DFT results

Task: estimate the r2SCAN result for Mn on Hf's site in monoclinic HfO2 (P21/c) (net spin 4 μB at charge -1 and 5 μB at charge -2) (remark: the host also self-traps holes; such energies were too low in their lab check).
Answer: vertical emission energy if radiative (hole capture at charge -2) 1.22 eV and vertical photoionization energy (hole release from charge -1) 3.83 eV